Calculated properties

crystal & symmetry & functional & mean imaginary relative permittivity ε″ due to interband transitions in the 800–2500 nm range & average C$_{abs}$/V of a small sphere in water (λ = 700–1350 nm) [μm² per μm³] & average C$_{abs}$/V of a small sphere in water (λ = 400–700 nm) [μm² per μm³] \\
\hline
orthorhombic Sr$_{4}$NiAu & Pmc2$_{1}$ & r²SCAN & 30.4 & 6.0 & 38.5 \\
TaRuSi & Pnma & r²SCAN & 27.4 & 3.6 & 11.2 \\
hexagonal MgPtSn & P-62m & r²SCAN & 42.4 & 4.1 & 20.6 \\
rhombohedral TiMoC$_{2}$ & R-3m & r²SCAN & 38.0 & 5.7 & 11.9 \\